Computed values

LaCuIrGe2 (space group I-4m2), (100) surface, 6.3 Å film; LDA (remark: doubtful: it includes the strain energy of another functional's geometry); surface formation energy: 1.4 J m-2
MgNiN (space group P4/mmm, No. 123), (110) surface, 13.2 Å film; PBEsol; surface formation energy: 0.9 J m-2
TiWO3 (space group C2/m), (100) surface, 10.4 Å film; PBEsol; surface formation energy: 1.3 J m-2
VMoC (space group P3m1, No. 156), (11-20) surface, 5.9 Å film; r2SCAN+SOC (remark: doubtful: it includes the strain energy of another functional's geometry); surface formation energy: 3.5 J m-2